{"compound": "CdRh₆Ir", "space_group": "P4/mmm, no. 123", "system": "fixed IrRh₆Zn cell", "method": "DFT (r2SCAN)", "calculated E_g [eV]": 0.00}